Calculated properties

PbSn4Te5 (I4/mmm), (110) surface, 12.9 Å film by SCAN (remark: doubtful: it includes the strain energy of another functional's geometry) → specific surface energy 0.1 J/m2
Sc2CaSnO6 (R3, No. 146), substitutional zinc on the scandium site (site 1 of 2), 1 in 8 by DFT (PBE) → calculated widest band gap in the vicinity of the Fermi level 3.105 eV, calculated HOMO-LUMO gap 0.000 eV
FeCoPdNi (Pmmm, No. 47), substitutional silver on the iron site, 12.5% Ag by DFT (PBEsol) → a-axis lattice constant 3.572 angstrom, cell parameter along the b axis 3.614 angstrom, c-axis lattice parameter 3.699 angstrom, mean dopant–neighbour distance over the 12 closest atoms 2.634 angstrom, relative change in volume per atom 1.501 %
CuAg3SO (R3m, No. 160) by PBE+U → average volume per atom 21 Å³/atom
In2AlPSb2(010) (Cm, No. 8), 6.6 Å film by DFT-LDA (remark: doubtful: it includes the strain energy of another functional's geometry) → specific surface energy 0.7 J/m2
CdZnO2(11-20) (R3m, No. 160), 5.1 Å film by PBE+D3(BJ) → CBM depth below vacuum 4.6 eV
lonsdaleite (C) (P6_3/mmc, No. 194), (10-10)-oriented surface, 17.4 Å film, hydrogen-capped by PBE0@PBE → ionization potential (IP) 3.7 eV
Si6C5Ge (Cm, No. 8), substitutional gallium on the silicon site (site 2 of 6), 8.33% Ga by r2SCAN meta-GGA → electronic DOS in a window of about ±0.4 eV centered on the Fermi energy 0.040 states/eV per atom
Li2TaNbO6 (R3, No. 146) by DFT (PBE) → a-axis lattice constant 5.190 angstrom, c-axis lattice parameter 13.96 angstrom
Bi4Se3Te3 (P2/m, No. 10), two-dimensional crystal, 2 layers by HSE06 hybrid DFT → calculated minimum direct energy gap 0.926 eV
CoFe (R-3m), (10-10) surface, 5.7 Å film by DFT (PBEsol) → near-E_F spin polarization -65.70 %, largest local magnetic moment (spin contribution) 2.800 μB
ZrTiSi4(010) (Amm2, No. 38), 9.0 Å film by DFT (PBEsol) → electronic DOS in a window of about ±0.2 eV centered on the Fermi energy 0.497 states/eV per atom
tetragonal BaPbO3(100), 6.0 Å film by DFT (PBEsol) → ionization potential (IP) 5.5 eV
rock-salt BaTe(110) (Fm-3m, No. 225), 4.9 Å film by MACE-MPA-0 (machine-learned potential) → specific surface energy 0.4 J/m2
BaSnS2, (010) film, about 12 Å thick, with Pb for the outermost Ba by HSE06@PBE → ionization potential (IP) 5.3 eV
NbSi3C4 (P3m1, No. 156) by DFT (PBEsol) → a-axis lattice constant 3.130 angstrom, c-axis lattice parameter 10.61 angstrom